{"formula": "clean silicon (001) surface with the 2×1 reconstruction", "case": "reaction SbH3(g) → SbH2* + H* (dissociative adsorption) at facing atoms of two dimer rows (bare Si and bare Si), in-plane supercell area of 2.36 nm²", "xc": "r2SCAN+rVV10", "remark": "this method missed its lab check on barriers; a state with two lone dangling bonds may have a lower, spin-polarized form; no saddle was found", "activation barrier (from the start of the path) [eV]": 0.00}
{"formula": "model native oxide of W: a-WO3, 4.1 OH nm⁻²", "case": "reaction O-H* + Ru(PhEt)(Et-chd) → O-Ru(PhEt)(Et-chd·H)* (Ru(PhEt)(Et-chd) = (1-ethyl-1,4-cyclohexadiene)(ethylbenzene)ruthenium), A = 1.46 nm² per cell", "xc": "r2SCAN+rVV10", "remark": "this method missed its lab check on barriers; a higher saddle may lie on the way; a lower path may exist; an electron probably moves on adsorption; crowded by its periodic images; may be too low, as electrons probably enter the slab's coarsely sampled conduction band; one patch of a glass that a learned potential made; the adsorbed molecule is an ion", "reaction barrier from the adsorbed state [eV]": 1.29}
{"formula": "beta-Si3N4 (0001) surface bearing 6.0 NH2 and 6.0 NH per nm²", "case": "etch step (*N)2(*NH)SiF + H2O(g) → (*N)(*NH)SiF(OH) + *NH (H2O breaking the Si-N back bond (to *N)), surface area of 1.50 nm² per cell", "xc": "HSE06-D3(BJ)//r2SCAN+rVV10", "remark": "r2SCAN+rVV10 missed its lab check on barriers; a lower path may exist", "energy barrier from the adsorbed state [eV]": 2.57, "transition-state energy relative to the separated reactants [eV]": 2.16, "activation energy of the reverse reaction [eV]": 1.71}
{"formula": "Si(111)-2×2 adatom surface, otherwise clean", "case": "reaction Cl* + H* → HCl(g) (recombinative desorption) at an adatom and the nearest rest atom (Si-Cl and Ge-H), A = 1.54 nm² per surface cell", "xc": "rev-vdW-DF2//r2SCAN+rVV10", "remark": "r2SCAN+rVV10 missed its lab check on barriers", "ΔE‡ [eV]": 1.68, "reverse barrier height with respect to the products in their adsorbed state [eV]": 0.07, "overall reaction barrier, maximum energy rise from any state to a subsequent state, including product desorption [eV]": 1.92}
{"formula": "α-cristobalite SiO2(101) terminated by 4.9 non-geminal single silanol groups per nm²", "case": "reaction O-H* + O-HfCl3* → (O)2HfCl2* + HCl (later ligand exchange; following O-H* + HfCl4 → O-HfCl3* + HCl; the grafted Hf is bonded to one O and one OH of the surface), A = 1.63 nm² per surface cell", "xc": "rev-vdW-DF2//r2SCAN+rVV10", "remark": "r2SCAN+rVV10 missed its lab check on barriers", "ΔE‡ [eV]": 0.62, "reverse barrier height with respect to the products in their adsorbed state [eV]": 0.15, "overall reaction barrier, maximum energy rise from any state to a subsequent state, including product desorption [eV]": 0.63}
{"formula": "Mo(110) (clean surface)", "case": "reaction Ta(NMe2)5 → Ta(NMe2)4* + NMe2* (Ta(NMe2)5 = pentakis(dimethylamido)tantalum), A = 1.12 nm² per cell", "xc": "rev-vdW-DF2//r2SCAN+rVV10", "remark": "r2SCAN+rVV10 missed its lab check on barriers; the adsorbed molecule has a nearly broken bond; the saddle covers only part of the step", "reaction barrier from the adsorbed state [eV]": 1.23}
{"formula": "bare amorphous Al2O3", "case": "reaction SiMe3(NMe2) → SiMe3* + NMe2* (dissociative adsorption), 1.11 nm² cell", "xc": "rev-vdW-DF2//r2SCAN+rVV10", "remark": "r2SCAN+rVV10 missed its lab check on barriers; one patch of a glass that a learned potential made", "reaction barrier with respect to the adsorbed initial state [eV]": 0.41, "transition-state energy relative to the separated reactants [eV]": -1.40, "activation barrier for the reverse reaction [eV]": 0.64}
{"formula": "non-crystalline HfO2 with 6.7 F atoms per square nanometre", "case": "ligand transfer F* + Al(C2H5)3 → C2H5* + AlF(C2H5)2, which hands C2H5 to a top Hf atom (originally bonded to 5 F and 1 O), surface area of 1.19 nm² per cell", "xc": "HSE06-D3(BJ)//r2SCAN+rVV10", "remark": "r2SCAN+rVV10 missed its lab check on barriers; a higher saddle may lie on the way; a lower path may exist; one patch of a glass that a learned potential made; the barrier may be largely the molecule's release from another site; the surface is metastable, as it has a lower form", "energy barrier from the adsorbed state [eV]": 1.06, "transition-state energy relative to the separated reactants [eV]": -0.65, "energy barrier of the back reaction from the adsorbed products [eV]": 1.19, "overall activation energy with desorption included, taken as the largest climb from any state to a later one [eV]": 1.95}